ZrV₂O₆ (zirconium vanadium oxide) [Cm], spins parallel; hybrid DFT (HSE06); net spin moment: 0.22 μ_B/atom
Ba₂FeNbO₆ (barium iron niobium oxide) [P4/mmm], started as P4/mmm; DFT (r2SCAN); net spin moment: 0.48 μ_B/atom
intermetallic Mn₃Ir₄Ga [Pmmm], -1.6% biaxial strain in the (001) plane; DFT (r2SCAN); net spin moment: 1.31 μ_B/atom
Ca₂CrO₄ (calcium chromium oxide) [I4/mmm], spins alternating (001) planes; hybrid DFT (HSE06); net spin moment: 0.00 μ_B/atom
Cr₄IrCoSi₂ (chromium iridium cobalt silicide) [P4̄m2]; DFT (LDA) (remark: doubtful); net spin moment: 0.26 μ_B/atom
Cs₂NaVI₆ (cesium sodium vanadium iodide) [P3̄m1], +1.5% shear strain between [1-100] and [0001]; MS0; net spin moment: 0.20 μ_B/atom
intermetallic Ti₃MoRu₃Co [P4mm], +2% biaxial strain in the (100) plane; DFT (LDA); net spin moment: 0.14 μ_B/atom
intermetallic IrNi₃Cu₄ [Cmm2]; hybrid DFT (HSE06); net spin moment: 0.40 μ_B/atom
K2NiF4-type La₂NiO₄, +4.5% uniaxial strain along [001]; DFT (r2SCAN) (remark: not the ground state); net spin moment: 0.27 μ_B/atom
CrAg2 [Cmcm], on the lattice of CrPt2; SOGGA; net spin moment: 1.29 μ_B/atom
Cu₂ZnVS₄ (copper zinc vanadium sulfide) [I4̄], on the lattice of Cu2ZnSnS4; DFT (r2SCAN); net spin moment: 0.12 μ_B/atom
Sc4RhCo2Hg [R-3m], +1.2% biaxial strain in the (0001) plane; DFT (r2SCAN); net spin moment: 0.27 μ_B/atom
Li4MnTe4 [I-42m]; DFT (r2SCAN); net spin moment: 0.33 μ_B/atom
intermetallic WIr₂Co [I4/mmm]; DFT (r2SCAN); net spin moment: 0.46 μ_B/atom
intermetallic MnCo₂Ni [P4/mmm]; DFT (PBEsol); net spin moment: 0.90 μ_B/atom
intermetallic BaMnAl₆ [P4/mmm]; hybrid DFT (HSE06) (remark: doubtful: it relaxed to a cell whose proportions differ from the given one's by over 8%); net spin moment: 0.54 μ_B/atom
C₄H₂₄Cl₂N₈NiO₈Te₄ [P1̄]; hybrid DFT (HSE06); net spin moment: 0.04 μ_B/atom
MnCoNi4 [Pmmm]; DFT (LDA); net spin moment: 0.77 μ_B/atom
intermetallic W₅Co [Cmmm]; DFT (LDA); net spin moment: 0.22 μ_B/atom
LuFeC2 [P4/nmm]; rVV10; net spin moment: 0.23 μ_B/atom
Co3CuPtNi3 [Fmmm]; DFT (r2SCAN); net spin moment: 1.01 μ_B/atom
intermetallic Fe₅Pt₃ [I4̄m2]; DFT (r2SCAN); net spin moment: 2.01 μ_B/atom
Cr₃Se₄ (chromium selenide) [P1̄]; hybrid DFT (HSE06); net spin moment: 0.00 μ_B/atom
intermetallic Y₃TiCo₈ [R3m], at 5 GPa; DFT (r2SCAN) (remark: doubtful); net spin moment: 0.60 μ_B/atom